First-principles data

Within r²SCAN, Si substituting for Co at the Σ11 (113)[1-10] symmetric tilt grain boundary in fluorite CoSi2 (1.07 solute atoms per nm²) (remark: the solute's site lies off the boundary plane) is found to have a min. Si-Co interatomic distance, d_min of 2.22 Å, a min. Si-Si interatomic distance, d_min of 2.31 Å and an additional expansion perpendicular to the boundary plane vs. the clean boundary of 0.07 Å.